DFT results

rVV10 predicts that ZrTiSnS6 (space group Cm) has a hole mass (harmonic mean over directions) of 0.738 m_e.

LDA gives ordered K0.75Rb0.25Br (space group Cmmm) a hole mass (harmonic mean over directions) of 1.269 m_e.

vdW-DF3-opt1 gives CaSiF6 (space group R-3) (remark: doubtful) a hole mass (harmonic mean over directions) of 7.200 m_e.

mBJ gives Pb2AlNbO6 (space group Fm-3m) a hole mass (harmonic mean over directions) of 0.520 m_e.

r2SCAN gives LiRhS2 (space group R-3m) a hole mass (harmonic mean over directions) of 1.574 m_e.

r2SCAN gives LiLa2AuO2Te2 (space group P-4m2) a hole mass (harmonic mean over directions) of 0.434 m_e.

r2SCAN predicts that AgZnAsSe4 (space group I-4) (remark: doubtful) has a hole mass (harmonic mean over directions) of 0.296 m_e.

r2SCAN+SOC predicts that CuGePO (space group R3m) has a hole mass (harmonic mean over directions) of 0.511 m_e.

vdW-DF2 predicts that ordered Lu2Te1.5S1.5 (space group Pm) has a hole mass (harmonic mean over directions) of 0.395 m_e.

r2SCAN gives Mg2NaAlTe4 (space group I-42m) a hole mass (harmonic mean over directions) of 0.516 m_e.

AK13 gives CaCuBiTe3 (space group P2_1/m) (remark: doubtful) a hole mass (harmonic mean over directions) of 0.914 m_e.

HLE17 gives ordered Ac2NOBr0.5Cl0.5 (space group C222) (remark: doubtful) a hole mass (harmonic mean over directions) of 2.000 m_e.